[r2SCAN meta-GGA] asymmetric 51.7° grain boundary (6 -8 5)/(2 0 -1) (Σ25) in CsCl-type NiAl (remark: may depend on the cell's size): distance from the center of the largest interstitial hole to the nearest nucleus = 1.99 Å
[r2SCAN meta-GGA] Σ = 57 (227)/[11̄0] symmetrical tilt boundary in BCC tungsten: maximum interstitial hole radius (hole center to nearest nucleus) = 2.29 Å
[r2SCAN meta-GGA] C11b WSi₂ (4̄ 7 1̄)/(1 6̄ 13) 67° asymmetric grain boundary: distance from the center of the largest interstitial hole to the nearest nucleus = 2.12 Å
[r2SCAN meta-GGA] asymmetric 38.8° grain boundary (-8 -11 10)/(16 -5 -2) (Σ95) in fcc Ir: distance from the center of the largest interstitial hole to the nearest nucleus = 2.23 Å
[r2SCAN meta-GGA] Σ37 (743)[-111] symmetric tilt grain boundary in bcc Nb (remark: may depend on the cell's size): maximum interstitial hole radius (hole center to nearest nucleus) = 2.01 Å
[r2SCAN meta-GGA] (325̄1) twin boundary of hexagonal close-packed Ru: maximum interstitial hole radius (hole center to nearest nucleus) = 2.18 Å
[r2SCAN meta-GGA] the Σ9 (221)[1-10] symmetric tilt grain boundary in bcc Ta (remark: may depend on the cell's size): maximum interstitial hole radius (hole center to nearest nucleus) = 2.12 Å
[r2SCAN meta-GGA] the Σ29 (423)[11-2] symmetric tilt grain boundary in fcc Ag: maximum interstitial hole radius (hole center to nearest nucleus) = 2.34 Å
[r2SCAN meta-GGA] Σ11 (554)/(-1-18)[1-10] asymmetric tilt grain boundary in bcc Mo: maximum interstitial hole radius (hole center to nearest nucleus) = 2.19 Å
[r2SCAN meta-GGA] (102)[010] STGB in β-Sn (remark: r2SCAN puts another bulk phase lower; a lower structure may exist; may depend on the cell's size): maximum interstitial hole radius (hole center to nearest nucleus) = 2.73 Å
[r2SCAN meta-GGA] (131) twin boundary in C54 TiSi₂, conventional cell with a the shortest and c the longest edge: maximum interstitial hole radius (hole center to nearest nucleus) = 1.89 Å
[r2SCAN meta-GGA] Σ39 (111) twist grain boundary in diamond-cubic Si: maximum interstitial hole radius (hole center to nearest nucleus) = 2.59 Å
[r2SCAN meta-GGA] Σ13 (431)[1̄11] symmetric tilt grain boundary in CsCl-type RhAl: maximum interstitial hole radius (hole center to nearest nucleus) = 2.02 Å
[r2SCAN meta-GGA] the Σ17 (334)[1-10] symmetric tilt grain boundary in CsCl-type IrAl: maximum interstitial hole radius (hole center to nearest nucleus) = 2.20 Å
[r2SCAN meta-GGA] the (102) twin boundary in monoclinic ZrO2: maximum interstitial hole radius (hole center to nearest nucleus) = 2.12 Å
[r2SCAN meta-GGA] Σ13[001](510) symmetrical tilt grain boundary in FCC rhodium: maximum interstitial hole radius (hole center to nearest nucleus) = 2.33 Å
[r2SCAN meta-GGA] Σ3 (111)[1-10] symmetric tilt grain boundary in rock-salt MgO: maximum interstitial hole radius (hole center to nearest nucleus) = 1.83 Å
[r2SCAN meta-GGA] the asymmetric 21.8° grain boundary (1 -5 3)/(1 -17 5) (Σ21) in fcc Cu: distance from the center of the largest interstitial hole to the nearest nucleus = 1.93 Å
[r2SCAN meta-GGA] Σ83 (735)[11-2] symmetric tilt grain boundary in diamond-cubic Ge (remark: may depend on the cell's size): maximum interstitial hole radius (hole center to nearest nucleus) = 2.93 Å
[r2SCAN meta-GGA] Σ11 (332)[1-10] symmetric tilt grain boundary in rock-salt TiC: maximum interstitial hole radius (hole center to nearest nucleus) = 2.03 Å
[r2SCAN meta-GGA] the Σ3 (111)[1-10] symmetric tilt grain boundary in bcc Fe (remark: r2SCAN probably overstates its magnetism; a lower structure may exist): maximum interstitial hole radius (hole center to nearest nucleus) = 1.91 Å
[r2SCAN meta-GGA] fcc Au Σ17 [001](530) symmetric tilt GB: maximum interstitial hole radius (hole center to nearest nucleus) = 2.25 Å
[r2SCAN meta-GGA] asymmetric 35.4° grain boundary (1 -4 1)/(-11 -4 5) (Σ27) in fluorite CoSi2 (remark: may depend on the cell's size): distance from the center of the largest interstitial hole to the nearest nucleus = 2.43 Å
[r2SCAN meta-GGA] the asymmetric 71° grain boundary (0 -1 1)/(2 -3 1) in δ-Ni2Si: distance from the center of the largest interstitial hole to the nearest nucleus = 1.80 Å